With r2SCAN, we obtain for CaBeB2C (Pnma) a magnetic moment of 0.00 μB per atom.
Calculations on KMn4NCl6 (P3) with r2SCAN+U yield a magnetic moment of 0.00 μB per atom.
With r2SCAN, we obtain for AuMoO2F4 (P-1) a magnetic moment of 0.00 μB per atom.
With HSEsol, we obtain for KAlTe2 (Pna21) a magnetic moment of 0.00 μB per atom.
Calculations on LuHfTaO6 (Cc) with HSE06 yield a magnetic moment of 0.00 μB per atom.
Calculations on Ga7Sb5Te3 (R3m) with r2SCAN yield a magnetic moment of 0.00 μB per atom.
Calculations on NaB3C (Pnma) with r2SCAN yield a magnetic moment of 0.00 μB per atom.
Calculations on Ta5B12 (P6/mmm) with PBE yield a magnetic moment of 0.00 μB per atom.